Calculated properties

vanadium(V) fluoride (VF5) [Cc] was studied in HSE06+D3(BJ), where its theoretical electronic band gap equals 5.30 eV.
Within hybrid DFT (HSE06), LaCaNaBr6 [P3] is found to have a theoretical electronic band gap of 5.05 eV.
Within DFT (LDA), TiCdTeO6 [P312] (lattice parameters set to MgTiTeO6 values) is found to have a theoretical electronic band gap of 1.98 eV.
LaSe2Cl2 [C2/m] was studied in HSE06+D3(BJ), where its theoretical electronic band gap equals 0.88 eV.